orthorhombic Co$_{5}$WTa$_{2}$ (Pmmm); DFT-PBEsol; density of states within about 0.2 eV of the Fermi energy: 0.976 states/eV per atom
tetragonal Al$_{5}$PdFe$_{4}$ (P4/mmm); DFT (LDA); density of states within about 0.2 eV of the Fermi energy: 0.875 states/eV per atom; spin polarisation of the electronic states near the Fermi level: -51.76 %; maximum local spin moment: 0.779 μB
manganese bismuth aluminum oxide (MnBi2AlO6) (R3); rev-vdW-DF2; density of states within about 0.2 eV of the Fermi energy: 0.311 states/eV per atom; spin polarisation of the electronic states near the Fermi level: 99.99 %; maximum local spin moment: 3.554 μB
hexagonal barium digermanide (P6/mmm); HSEsol; density of states within about 0.2 eV of the Fermi energy: 0.422 states/eV per atom; ⟨v$_{F}$⟩: 7.166 10⁵ m/s; energy relative to the I41/amd phase: 48.65 meV per atom
rhombohedral Hf$_{5}$C$_{4}$O (R-3m); SOGGA; density of states within about 0.2 eV of the Fermi energy: 0.271 states/eV per atom
tetragonal U$_{2}$NBiTe$_{2}$ (P-4m2); SOGGA; density of states within about 0.2 eV of the Fermi energy: 2.440 states/eV per atom; spin polarisation of the electronic states near the Fermi level: 85.26 %; maximum local spin moment: 2.254 μB
TiV5Cr2 (I4/mmm); DFT (LDA); density of states within about 0.2 eV of the Fermi energy: 1.500 states/eV per atom
NaCl-type indium phosphide, -1.5% (001) biaxial strain; DFT-HSE06; density of states within about 0.2 eV of the Fermi energy: 0.400 states/eV per atom; ⟨v$_{F}$⟩: 8.277 10⁵ m/s; strain energy: 4.484 meV per atom; average in-plane stress (tensile positive): -2.620 GPa
hexagonal Al$_{6}$CuPt (P-6m2); DFT-PBEsol; density of states within about 0.2 eV of the Fermi energy: 0.437 states/eV per atom
Co5Ni (Cmmm), +0.8% uniaxial strain along [100]; DFT-r2SCAN; density of states within about 0.2 eV of the Fermi energy: 0.855 states/eV per atom; spin polarisation of the electronic states near the Fermi level: -69.58 %; maximum local spin moment: 1.976 μB; strain energy: 0.408 meV per atom; σ (uniaxial, tension positive): 1.144 GPa
monoclinic Ir$_{2}$MoCr (P2/m); DFT (LDA); density of states within about 0.2 eV of the Fermi energy: 0.800 states/eV per atom
CoFe7 (Fm-3m); r²SCAN+rVV10; density of states within about 0.2 eV of the Fermi energy: 0.848 states/eV per atom; spin polarisation of the electronic states near the Fermi level: -72.25 %; maximum local spin moment: 2.900 μB
monoclinic SbTeSe$_{3}$ (P2$_{1}$/m); PBEsol+D3; density of states within about 0.2 eV of the Fermi energy: 0.422 states/eV per atom
tetragonal CSi$_{4}$ (I4$_{1}$/amd); DFT-PBEsol; density of states within about 0.2 eV of the Fermi energy: 0.103 states/eV per atom
L12 titanium trialuminide (Pm-3m), -1.5% (001) biaxial strain; MN15-L; density of states within about 0.2 eV of the Fermi energy: 0.527 states/eV per atom; ⟨v$_{F}$⟩: 5.494 10⁵ m/s
trigonal CuNiRh$_{4}$ (P3m1); DFT (LDA); density of states within about 0.2 eV of the Fermi energy: 1.540 states/eV per atom; spin polarisation of the electronic states near the Fermi level: -6.28 %; maximum local spin moment: 0.617 μB
cubic SnHf$_{3}$ (Pm-3m); DFT-PBEsol; density of states within about 0.2 eV of the Fermi energy: 0.997 states/eV per atom; ⟨v$_{F}$⟩: 3.146 10⁵ m/s; shear modulus (VRH average): 52.21 GPa; Hill Young's modulus E$_{H}$: 136.8 GPa; elastic stiffness constant C$_{11}$: 152.6 GPa; elastic stiffness constant C$_{12}$: 103.6 GPa
A15 AuV$_{3}$ (Pm-3n), under biaxial strain of +1.5% in the (111) plane, other dimensions fixed; DFT-r2SCAN; density of states within about 0.2 eV of the Fermi energy: 1.612 states/eV per atom; average in-plane stress (tensile positive): 6.352 GPa
tetragonal AuSc$_{2}$Mg$_{2}$ (I4/mmm); sX-LDA; density of states within about 0.2 eV of the Fermi energy: 0.633 states/eV per atom
trigonal platinum disulfide (P-3m1), fixed NiS$_{2}$ cell; DFT-PBEsol; density of states within about 0.2 eV of the Fermi energy: 0.119 states/eV per atom
BeCu2PbTe4 (I-4); DFT-r2SCAN; density of states within about 0.2 eV of the Fermi energy: 0.252 states/eV per atom
Ca3Mg3In2Ga (P-62m); DFT-HSE06 (remark: doubtful); density of states within about 0.2 eV of the Fermi energy: 0.436 states/eV per atom
Cd2PbS3 (I4/mmm), on the lattice of Cd2HgS3; r²SCAN-L; density of states within about 0.2 eV of the Fermi energy: 0.071 states/eV per atom
tetragonal Au$_{4}$CoRu$_{4}$ (I4/mmm); HISS; density of states within about 0.2 eV of the Fermi energy: 0.456 states/eV per atom; spin polarisation of the electronic states near the Fermi level: -35.31 %; maximum local spin moment: 2.562 μB